First-principles data

CaHgOS [P63mc], -0.8% biaxial strain in the (0001) plane
functional: DFT-r2SCAN
volume: 19.7 Å³ per atom

Zr3NbMo2N6 [Cm], -1% biaxial strain in the (010) plane
functional: PET-MAD-S 1.6 (machine-learned potential)
volume: 11.3 Å³ per atom